First-principles data

DD-r2SCAN gives a Rh-for-Hf substitution in monoclinic hafnium oxide [P2_1/c] (total spin moment of 0 μB in the -3 charge state and 1 μB in the -4 charge state, with a metastable structure in the -3 charge state) (remark: a lower electronic state was found; one charge is never the lowest (negative U); the host also self-traps holes; such barriers missed their lab check, and real ones can be far lower) a Marcus barrier for hole capture in charge state -4 of 2.24 eV. DD-r2SCAN gives a defect pair of a monovacancy and O in an interstitial position in diamond cubic silicon (M_tot = 1 μ_B at q = +1, M_tot = 0 μ_B at q = 0) (remark: a lower electronic state was found; other motions may carry the capture; from an extrapolated curve; such barriers missed their lab check, and real ones can be far lower) an electron capture barrier from Marcus theory (initial charge state +1) of 0.27 eV.